At the ωB97X-D3(BJ) level, gaseous InMe3(NH3)⁺ (doublet, cation of: amminetrimethylindium) shows a net atomic charge of indium in the Hirshfeld scheme of 0.66 e, a least positive Hirshfeld (stockholder) charge on one coordinated methyl group of -0.08 e, a maximum Hirshfeld charge on a single methyl ligand of 0.19 e, a Hirshfeld charge of the ammine ligand of 0.30 e, a Hirshfeld spin density on In of 0.12 and a minimum Hirshfeld spin population on a single methyl ligand of 0.04.

At the r²SCAN level, a Ga atom (bonded to 4 O; 3.80 Å from the defect) at an O vacancy (charge +2; the missing O was bonded to 4 Zn; nearest metals Zn at 2.4 Å, Zn at 2.5 Å, Zn at 2.5 Å, Zn at 2.7 Å and Zn at 3.6 Å) in amorphous Ga-Zn mixed oxide with a molar Ga-to-Zn ratio of 1:5 (remark: such values missed their lab check; a learned potential made the glass) shows a ⁷¹Ga QCC (C_Q) of 30.0 MHz and an electric field gradient asymmetry parameter of 0.64.

According to ωB97M-V/SMD//B3LYP-D4 with no outer waters, aqueous [Ru(C2H4NO2)(OH)(H2O)3]⁺ (octahedral, doublet, ligand bound by 1 amine N and 1 carboxyl O; ligand, in any protonation state: glycinate) has a Wiberg bond index between Ru and the carboxyl O of the ligand of 0.48, a Ru–N(amine) Wiberg bond index of 0.47, a bond order between ruthenium and coordinated OH⁻ from Wiberg analysis of 0.74, a lowest Ru–O(H2O) WBI of 0.25 and a greatest Ru–Ow Wiberg index among the water ligands of 0.30.

According to LAK on r2SCAN geometries, an H atom (neighbours In at 1.82 Å (which has 4 O), In at 2.10 Å (6 O); nearest O at 2.42 and 2.65 Å) at interstitial H (charge -1; as H on metal; nearest metals In at 1.8 Å, In at 2.1 Å, In at 2.7 Å, Zn at 3.1 Å and Zn at 3.4 Å) in amorphous In-Zn mixed oxide with a molar In-to-Zn ratio of 2:1 (remark: such values missed their lab check, which had only other elements; a learned potential made the glass; usually not the lowest form at this charge) has a ²H QCC (C_Q) of 0.042 MHz and an electric field gradient asymmetry parameter of 0.65.

According to PBE0-D3(BJ)//ωB97X-D3(BJ), gaseous HfEtCl (name: chloro(ethyl)hafnium) (remark: not checked against measurements) has a vertical detachment energy of the anion of 0.91 eV.

According to RPBE//rev-vdW-DF2, the reaction 2 CoH(PF3)4(g) + 9 Al(N(CH3)2)3(g) → Co2Al9(s) + 8 PF3(g) + 27 CH3NCH2(g) + 29/2 H2(g) (remark: this method missed its lab check, putting depositions too far uphill) has a reaction energy without zero-point or thermal corrections of 30.95 eV, a Gibbs free energy of reaction at 200 °C and 1 bar partial pressure of each gas of -2.20 eV, a Gibbs free energy of reaction at 300 °C and 1 bar partial pressure of each gas of -8.00 eV and a Gibbs free energy of reaction at 400 °C and 1 bar partial pressure of each gas of -13.81 eV.

At the PBEsol (partly with r2SCAN force constants) + T-matrix and Boltzmann transport level, titanium incorporated on the gallium sublattice in GaAs (gallium monoarsenide) (charge state +1, free-carrier scattering neglected) (remark: the same calculation in r2SCAN missed its lab check on dopants that give free carriers; the defect's scattering is probably a little low; from a small supercell, whose images affect the defect strongly) shows a lattice thermal conductivity at 300 K for a defect concentration of 1 × 10¹⁷ cm⁻³ of 35.9 W/(m K), a κL at 300 K with 1 × 10¹⁸ defects/cm³ of 35.6 W/(m K), a phonon thermal conductivity at 300 K and a defect density of 1 × 10¹⁹ cm⁻³ of 32.7 W/(m K), a κL at 300 K with 1 × 10²⁰ defects/cm³ of 21.8 W/(m K) and a phonon thermal conductivity at 300 K and a defect density of 1 × 10²¹ cm⁻³ of 9.56 W/(m K).

At the one-shot HSE06 on r2SCAN+rVV10 orbitals and geometries level, a polar o-phase (Pca21) ZrO₂ (100) film with 6 layers of metal ions and vacuum on both sides (P ∥ c, 1 HCl(ads) per face, 26 Å² cell) (remark: not checked against measurements) shows a surface energy σ (mean of both faces, relative to the crystal and free HCl at 0 K) of 0.5 J/m^2, a total energy referenced to the bulk monoclinic (P21/c) crystal and isolated HCl molecules at T = 0 K of 204.9 meV per cation, an E(parent bulk) − E(monoclinic P21/c bulk) of 62.4 meV per cation and an integral adsorption energy per HCl, starting from the uncovered film (negative for exothermic uptake) of -1.350 eV.

At the transition-state theory on HSE06-D3(BJ)//r2SCAN+rVV10 level, the reaction O-H* + SiCl4 → O-SiCl3* + HCl on amorphous Al₂O₃ surface with an OH density of 7.2 nm⁻² (lateral cell area 1.11 nm², under 10 Pa of gas) (remark: not checked against measurements; one patch of a glass that a learned potential made; other bonds change too; the slab has a lower form) shows a −kB d ln k_des/d(1/T) of the gaseous product at 250 °C of 0.40 eV and a log10 of the first-order rate constant for desorption of the gaseous product in s⁻¹ at 250 °C of 11.2.

According to scalar-relativistic r2SCAN, a free pair of neutral iron and lead atoms (different orbitals for different spins, lowest state found) has a ⟨S²⟩ value at R = 1.4 Å of 2.57, a ⟨S²⟩ value at R = 1.5 Å of 2.49, a ⟨S²⟩ value at R = 1.6 Å of 2.48, a ⟨S²⟩ value at R = 1.8 Å of 2.62, a ⟨S²⟩ value at R = 2 Å of 2.94 and a ⟨S²⟩ value at R = 2.2 Å of 3.19.

According to HSE06 on r2SCAN geometries, interstitial Na in amorphous MgSiO₃ (charge state +1, EF at midgap, averaged over the lowest-energy site of each cell) (remark: not checked against measurements; a learned potential made the glass; the glass settled further in some cells) has an E_sol (ref. free Na atom) of -3.45 eV.

At the transition-state theory on rev-vdW-DF2//r2SCAN+rVV10 level, tetrakis(dimethylamido)titanium adsorbed on a full inhibitor layer of bis(dimethylamino)dimethylsilane (bound by SiMe2(NMe2)2 → SiC6H17N2* + ½ H2; 1.9 per nm²), less one molecule per cell, on clean Ru(0001) (1.57 nm² supercell) (remark: not checked against measurements; it binds more strongly between the inhibitors; rates may be too high at low temperature; with estimated vibrations) shows an activation energy for molecular desorption from the Arrhenius equation at 250 °C of 0.89 eV, a log10 of the molecular desorption rate constant in s⁻¹ at 150 °C of 8.3, a log10 of the molecular desorption rate constant in s⁻¹ at 250 °C of 10.3 and a log10 of the molecular desorption rate constant in s⁻¹ at 350 °C of 11.7.

At the HSE06 level, chlorine incorporated on the selenium sublattice in alpha-germanium(II) selenide [Pnma] (atoms exchanged with reservoirs of the pure elements) (remark: not checked against measurements) shows a defect formation energy E^f for a mid-gap Fermi level of 0.05 eV, an energetically most favorable charge state, Fermi level halfway between VBM and CBM of 1 e, a defect formation energy of the +1 charge state for EF at the valence band edge of -0.63 eV and a defect formation energy of the -1 charge state for EF at the valence band edge of 1.86 eV.

According to r2SCAN+rVV10, anatase TiO₂:Ga,Ta (1 Ga and 1 Ta at Ti sites, 16-formula-unit cell) (Pmm2 symmetry, lowest in energy of the configurations tested, relaxed at zero stress) (remark: not checked against measurements) has a shortest cell length of 3.778 Å, an intermediate unit-cell length of 3.780 Å, a maximum lattice parameter of 9.591 Å, a V/Z of 34.24 Å^3 and a maximum atomic displacement from ideal positions of 0.08 Å.

At the r2SCAN + a Boltzmann size-effect model level, Al₂Ti [Cmmm] ((010) top surface, in-plane current perpendicular to [100], single crystal, fully diffuse surfaces, setting with a < b) (remark: not checked against measurements; its bulk resistivity comes from a calculation that missed its lab check) shows a line resistivity at 295 K (5 nm CD, aspect ratio 1) of 66.2 μΩ cm, a line resistivity at 295 K (10 nm CD, aspect ratio 1) of 44.6 μΩ cm and a line resistivity at 295 K (20 nm CD, aspect ratio 1) of 33.2 μΩ cm.

According to unimolecular rate theory on CCSD(T)//PBE0-D3(BJ), gaseous Ru(chd)(CO)3 (10 Pa in 100 Pa of N2, chd: 1,3-cyclohexadiene) (remark: the same calculation in ωB97M-V missed its lab check on main-group rates; faster routes may be missing) has an upper-limit log10 k_tot (k_tot in s⁻¹), single-step unimolecular dissociation, all channels, 100 °C of -4.2, an upper-limit log10 k_tot (k_tot in s⁻¹), single-step unimolecular dissociation, all channels, 200 °C of 0.6, an upper-limit log10 k_tot (k_tot in s⁻¹), single-step unimolecular dissociation, all channels, 300 °C of 3.7, an upper-limit log10 k_tot (k_tot in s⁻¹), single-step unimolecular dissociation, all channels, 400 °C of 5.6 and a temperature where the upper bound to the summed rate of one-step unimolecular decomposition pathways equals 0.01 s⁻¹ of 140 °C.